Calculated properties

formula & symmetry & method & remark & result \\
\hline
PdTeSe3 & P-1 & r²SCAN+rVV10 & - & formation energy -0.14 eV per atom \\
Ba3Fe2GaO9 & P-3m1 & DFT-HSE06 & - & sizes of the largest moments within atomic spheres (Fe) 3.43 μB \\
tetragonal Ga$_2$AgPd$_2$ & #127 & DFT-r2SCAN & metallic, and in good metals electrons carry most of the heat & bulk over shear modulus 3.21; longitudinal sound speed 4.48 km/s; transverse sound speed 2.10 km/s; mean sound speed 2.37 km/s; Debye temperature 284 K; minimum lattice thermal conductivity 0.78 W/(m K) \\
orthorhombic Al$_3$GaIr$_2$ & #26 & DFT-r2SCAN & - & states at the Fermi level 0.23 per eV per atom \\
hexagonal Ba$_3$Sr$_4$B$_3$O$_9$F$_5$ & #186 & r²SCAN shifted to the HSE06 gap & - & refractive index at long wavelengths 1.67; electronic permittivity 2.79; refractive index at 589 nm 1.68; birefringence at long wavelengths 0.025; birefringence at 589 nm 0.027; Abbe number 66 \\
tetragonal Pd$_2$LuSi$_2$ & #139 & DFT-r2SCAN & - & colour CIELAB (L*) 78; colour CIELAB (a*) 3; colour CIELAB (b*) 10; colour CIELAB (C*) 11 \\
tetragonal Ga$_2$AgRhLa & #129 & DFT-r2SCAN & - & nearest neighbours (Rh–Ga) 2.48 Å; nearest neighbours (Ag–Ga) 2.61 Å; nearest neighbours (La–Rh) 3.29 Å \\
pyrochlore Nb$_2$Ca$_2$O$_7$ & - & r²SCAN + SOC & - & valence split off energy 0.022 eV; valence spin splitting 0.00 meV; valence spin splitting coefficient α 0.00 eV Å; conduction spin splitting 0.00 meV; conduction spin splitting coefficient α 0.00 eV Å \\